HSE06 hybrid DFT gives CaInLaGa (F4̄3m) (remark: doubtful: it includes the strain energy of another functional's geometry) a formation energy of -0.53 eV per atom.
optB88-vdW predicts that Cd4HgZnTe6 (P3m1) (remark: doubtful: it includes the strain energy of another functional's geometry) has a formation energy of -0.34 eV per atom.
DFT-LDA predicts that Ca₂HgO₂Cl₂ (C2/m) has a formation energy of -2.48 eV per atom.
PET-OMat-S (machine-learned potential) predicts that PtAl₃ (P3̄m1) has a formation energy of -0.38 eV per atom.
AM05 gives Sc₂TiPt₃ (Immm) (remark: doubtful: it includes the strain energy of another functional's geometry) a formation energy of -1.08 eV per atom.
DFT-LDA gives Cs₂K₂OCl₂ (I4/mmm) (remark: doubtful: it includes the strain energy of another functional's geometry) a formation energy of -1.76 eV per atom.
Measurements on ThOF2 (phase not stated) find a formation enthalpy of -398.8 kcal/mol. vdW-DF-cx gives thorium oxide difluoride (Pmmn) (remark: doubtful: it includes the strain energy of another functional's geometry) a formation energy of -4.05 eV per atom.
SCAN+rVV10 predicts that Na₂TiTeO₆ (R3) has a formation energy of -2.24 eV per atom.
r2SCAN meta-GGA predicts that PbSi5 (C2/m) has a formation energy of 0.18 eV per atom.
RPA@r2SCAN predicts that CaInGeH (P3m1) has a formation energy of -0.31 eV per atom.
DFT-LDA predicts that BaAuZnGa₂ (I4̄m2) has a formation energy of -0.47 eV per atom.
HSE06 hybrid DFT gives HfPdAgZn (F4̄3m) a formation energy of -0.38 eV per atom.